DFT results

* threefold-coordinated Ga with a dangling bond, bonded to two As and one O, near the interface of Al$_{2}$O$_{3}$ on the Ga-terminated GaAs(001) surface, GaAs side, 0.7 Å from interface 1, i.e. the upper (001) face of GaAs with cation termination meeting Al$_{2}$O$_{3}$: HISS (remark: one site in one model; the same calculation in HSE06 failed its lab check on Si and SiC) thermodynamic charge transition level ε(+1/-1) referenced to the GaAs valence band maximum 1.33 eV
* Ga on As's site near the interface of pseudomorphic Al0.25Ga0.75As on GaAs(001), 4.9 Å into Al$_{0.25}$Ga$_{0.75}$As from interface no. 1, site having 1 Al and 3 Ga atoms as bonding partners: r²SCAN (remark: one site in one model; one charge is only metastable; not converged with the cell's size; the same calculation in HSE06 missed its lab check) thermodynamic charge transition level ε(+2/+1) referenced to the GaAs valence band maximum -0.25 eV
* near-interface As dangling bond back-bonded to three Ga atoms in HfO$_{2}$/GaAs(110), 1.1 Å inside GaAs from its lower (110) interface with HfO$_{2}$ (interface 2): r²SCAN (remark: one site in one model; one charge is only metastable; the same calculation in HSE06 failed its lab check on Si and SiC) thermodynamic charge transition level ε(+1/0) referenced to the GaAs valence band maximum -0.87 eV, thermodynamic charge transition level ε(0/-1) referenced to the GaAs valence band maximum -0.07 eV